DFT results

α-FeMoO4 (C2/m)
functional: HSE06
density of states within about 0.4 eV of the Fermi energy: 0.000 states/eV per atom
maximum spin magnetic moment on a single atom: 3.598 Bohr magnetons

Zr₁₀Ti₂PdIn₃ (Pmm2), close pair
functional: r2SCAN
density of states within about 0.4 eV of the Fermi energy: 1.047 states/eV per atom
pair binding energy (negative = bound): -0.072 eV